CuAu-ordered GaAlAs2 (P-4m2), interstitial Co, an ordered alloy by DD-RSH-CAM => minimum Co–As interatomic distance in charge state +2 2.49 Å, minimum Co–Ga interatomic distance in charge state +1 2.57 Å